W (Im-3m), Ce substituting for W, 1 in 32 | r²SCAN+D3(BJ)-ATM+SOC | density of states within about 0.4 eV of the Fermi level 0.432 states/eV per atom
Pb$_3$GeTe$_{12}$ (I4/mmm) | DFT-r2SCAN | density 7.065 g/cm³ | mean distance to the nearest neighbour 3.157 Å | lattice constant a 9.053 Å | lattice constant c 12.76 Å | mean distance from Pb to its 6 nearest neighbours 3.231 Å | mean distance from Ge to its 6 nearest neighbours 3.099 Å
Fe$_{10}$GaAl$_5$ (C2) | DFT-r2SCAN (remark: doubtful: the cell's symmetry or starting geometry may have kept it from a lower structure) | density of states within about 0.4 eV of the Fermi level 0.534 states/eV per atom | spin polarisation near the Fermi level -49.42 % | largest spin moment on one atom 2.712 μB
MgNbRuAl (F$\bar{4}$3m), neutral Al antisite on the Nb site, 32-atom simulation cell, with respect to the elemental phases | optB86b-vdW (remark: doubtful: it includes the strain energy of another functional's geometry) | defect formation energy 0.7 eV
Sc$_5$HfZn$_6$ (Cmmm) | DFT-PBEsol (remark: without LO-TO splitting) | top optical phonon 243 cm⁻¹
KThCuS3 (Cmcm), neutral S vacancy (5-fold site), 36-atom cell | DFT-PBEsol | calculated gap between filled and empty levels 0.794 eV
Mg$_2$HfO$_4$(100) slab (C2/m), film thickness 15.8 Å | HISS+SOC (remark: doubtful: it includes the strain energy of another functional's geometry) | surface energy 0.8 J/m²
NbRhPt$_3$, film with its surfaces parallel to the (001) planes, t$_{film}$ ≈ 8 Å, surface ∥ parent {110}_tet, Ti replacing the outermost Nb | DFT-r2SCAN | work function 4.9 eV
Ba$_2$IrZn$_6$ (P$\bar{3}$m1) | DFT-r2SCAN | density 6.927 g/cm³ | mean distance to the nearest neighbour 2.711 Å | lattice constant a 6.355 Å | lattice constant c 5.889 Å | mean distance from Ba to its 18 nearest neighbours 3.620 Å
Ir2Ni8Zn (C2/m), (100) surface, 12.2 Å film | SevenNet-0 (machine-learned potential) | surface energy 2.7 J/m²
Hf4FeGa (P4/mcc), (110) surface, 9.0 Å film | DFT-r2SCAN | density of states within about 0.2 eV of the Fermi level 0.782 states/eV per atom
TiCrC (R3m), (11-20) surface, 10.3 Å film | DFT-PBEsol | surface energy 3.1 J/m²
Cd$_5$HgS$_3$Se$_3$ (Cm), Zn at the Cd position (site 1 of 5), 1 out of 15 | DFT-HSE06 | calculated widest gap near the Fermi level 1.475 eV | calculated gap between filled and empty levels 1.475 eV
Zr4NbZn5 (P4/mmm), (110) surface, 4.8 Å film | DFT-r2SCAN | mean distance to the nearest neighbour 2.797 Å | distance between the film's outermost nuclei 3.248 Å | shortest distance between two atoms 2.730 Å
TaS$_2$ (tantalum(IV) sulfide) (R$\bar{3}$m), Bi at the Ta position, 1 out of 8 | rVV10 | substitution energy 3.6 eV
Mn$_5$Fe$_2$Ni$_3$(110) slab (Cmmm), film thickness 9.3 Å | DFT-r2SCAN (remark: doubtful: this method may have relaxed the cell to another structure than the given one) | work function 4.0 eV
KIO$_2$F$_2$ (potassium difluorodioxoiodate) (Pca2$_1$), (100) surface plane, film thickness 4.1 Å | DFT-r2SCAN | surface energy 0.2 J/m²
Cu4Zn8Sn (C2/m), Hg substituting for Zn (14-fold site), 1 in 16 | DFT-r2SCAN | density of states within about 0.4 eV of the Fermi level 0.283 states/eV per atom
Ga$_3$Al$_2$P$_3$Sb$_2$ (Cm), Ge at the P position (site 2 of 2), 1 out of 9 | DFT-r2SCAN | calculated widest gap near the Fermi level 0.821 eV | calculated gap between filled and empty levels 0.000 eV
Nb$_6$WC$_2$N$_5$ (P1), neutral Nb monovacancy (site 1 of 6), 28-atom simulation cell | DFT-r2SCAN | density of states within about 0.4 eV of the Fermi level 0.283 states/eV per atom
V$_3$MnIr$_4$ (Cmmm), Ag at the Ir position (site 2 of 2), 1 out of 16 | r²SCAN+rVV10 (remark: doubtful: it includes the strain energy of another functional's geometry) | substitution energy 2.6 eV
Hf$_3$Ti$_2$In$_3$ (P6$_3$/mcm), Mg at the In position, 16.7% Mg doping | rVV10 | density of states within about 0.4 eV of the Fermi level 1.207 states/eV per atom
La$_2$SbSe (P4/mmm), neutral Se monovacancy, 32-atom simulation cell, with respect to the elemental phases | SevenNet-0 (machine-learned potential) | defect formation energy 4.5 eV
α-PbO2 (Pbcn), In substituting for Pb, 1 in 8 | DFT-PBEsol | substitution energy 0.0 eV
Cs2PdTe2 (Immm), (010) surface, 16.4 Å film | DFT-HSE06 | ionization potential 4.2 eV
ilmenite-type sodium manganese trichloride(10$\bar{1}$1) slab, film thickness 10.8 Å | DFT-HSE06 | calculated band gap 4.9 eV
Sc2Pt4AlSi (Amm2), (010) surface, 7.1 Å film | DFT-HSE06 | calculated band gap 0.0 eV
cubic ferrosoferric oxide, C at the O position, 1 out of 16 | DFT-PBEsol | density of states within about 0.4 eV of the Fermi level 0.844 states/eV per atom | spin polarisation near the Fermi level -78.65 % | net spin moment of the cell 24 μB | largest spin moment on one atom 3.187 μB
PbZnTe$_2$ (P3m1), 2D sheet, 2-layer | HSE06+D3 | calculated band gap 1.4 eV
Sc$_2$AuGa$_3$(11$\bar{2}$0) slab (P3m1), film thickness 4.3 Å | AM05 | work function 4.0 eV
TiNi$_2$Cu(110) slab (P4/mmm), film thickness 8.6 Å | DFT-r2SCAN | surface energy 1.8 J/m²
InBi$_3$S$_2$SeTe$_3$ (Imm2) | DFT-r2SCAN | mean distance from Bi to its 6 nearest neighbours 3.141 Å